Computed values

compound	space group	system	functional	remark	result
Rb2NaBiCl6	P4/mmm	-1% biaxial strain in the (001) plane	DFT (LDA)	-	E(ε) − E(0) 1.494 meV/atom; mean in-plane normal stress in the tension-positive convention -0.803 GPa
anhydrous zinc sulfate	Pnma	-1% isotropic strain within the (100) plane	DFT-PBE	-	E(ε) − E(0) 1.041 meV/atom; mean in-plane normal stress in the tension-positive convention -1.016 GPa
sulvanite-type Cu3TaSe4	P-43m	-0.5% uniaxial strain along [111]	DFT-PBE	doubtful	mean transverse normal strain 0.261 %
Ge4SSe2Te	Pm	-	rev-vdW-DF2	-	volume per atom 24.1 Å3/atom
CuGe2Zn3O6	P4mm	at the lattice parameters of CuGe2Sn3O6	rev-vdW-DF2	-	magnetization M 0.01 μB per atom
BaTi2HfO6	I-42m	-	DFT-PBEsol	-	D(E) averaged from about 0.2 eV below to about 0.2 eV above EF 0.453 states/eV per atom; degree of spin polarisation around EF 70.99 %; largest on-site spin moment 0.539 Bohr magnetons
intermetallic TiCu	P-6m2	P = 10 GPa	DFT-PBEsol	-	(V − V0)/V0 -6.802 %
YFe4Al8	I4/mmm	-	DFT (LDA)	-	magnetization M 0.34 μB per atom
intermetallic EuCoTl	Pnma	-	PBE+U	-	largest on-site spin moment 6.780 Bohr magnetons
TiSO5	Pnma	-1.6% biaxial strain in the (001) plane	DFT-PBEsol	-	d_max from S to its first coordination shell 1.480 Å; (001) out-of-plane strain 1.544 %
Ge3SiO8	P2	-0.5% isotropic strain within the (001) plane	GLLB-SC	-	hole effective mass (harmonic mean over directions) 1.130 m0
tantalum niobium phosphide TaNbP2	Imm2	-	rev-vdW-DF2	-	GH 114.5 GPa; E_VRH 288.2 GPa